Calculated properties

Formula	Symmetry	System	Functional	Result
KNaBaMgI6	Cc	-	DFT (r2SCAN)	mass per unit volume 3.68 g/cm^3; decomposition energy (negative if stable) 33 meV atom⁻¹; cohesive energy E_c 2.92 eV per atom
LaCu3AlTc3O12	R-3	-	r²SCAN+U	mass per unit volume 6.69 g/cm^3; decomposition energy (negative if stable) 14 meV atom⁻¹
NiHf2GeTe5	P-3m1	-	r²SCAN+rVV10	mass per unit volume 7.72 g/cm^3; decomposition energy (negative if stable) 20 meV atom⁻¹; cohesive energy E_c 4.58 eV per atom; density of states at the Fermi level 0.25 per eV per atom
Ti4MoAl	P3m1	-	DFT (PBEsol)	mass per unit volume 5.52 g/cm^3; decomposition energy (negative if stable) 75 meV atom⁻¹; density of states at the Fermi level 0.95 per eV per atom
Rb3Rh4F16	P-4m2	-	DFT (r2SCAN)	mass per unit volume 4.33 g/cm^3; decomposition energy (negative if stable) 71 meV atom⁻¹; cohesive energy E_c 3.75 eV per atom; density of states at the Fermi level 0.74 per eV per atom
Ca3Sn	Pm-3m	-	DFT (r2SCAN)	mass per unit volume 3.18 g/cm^3; cohesive energy E_c 2.90 eV per atom; density of states at the Fermi level 0.086 per eV per atom
CuCF6	P2_1	-	r²SCAN+rVV10	mass per unit volume 3.31 g/cm^3; decomposition energy (negative if stable) 17 meV atom⁻¹; cohesive energy E_c 4.10 eV per atom
Ba2La2NiAs4	Pm	-	DFT (r2SCAN)	mass per unit volume 5.57 g/cm^3; decomposition energy (negative if stable) 93 meV atom⁻¹; cohesive energy E_c 4.44 eV per atom; density of states at the Fermi level 0.30 per eV per atom
YMoSe3	P2_1/c	no spin	r²SCAN+rVV10	mass per unit volume 6.79 g/cm^3; cohesive energy E_c 4.97 eV per atom
PtAlNbO6	Pnc2	-	DFT (r2SCAN)	mass per unit volume 7.33 g/cm^3; decomposition energy (negative if stable) 66 meV atom⁻¹; cohesive energy E_c 5.84 eV per atom
Li2AgF6	P4_2/mnm	-	DFT (r2SCAN)	mass per unit volume 3.89 g/cm^3; decomposition energy (negative if stable) -3 meV atom⁻¹; cohesive energy E_c 3.23 eV per atom
ScCrSi	P4/nmm	-	DFT (r2SCAN)	mass per unit volume 4.06 g/cm^3; decomposition energy (negative if stable) -8 meV atom⁻¹; cohesive energy E_c 4.65 eV per atom; density of states at the Fermi level 0.31 per eV per atom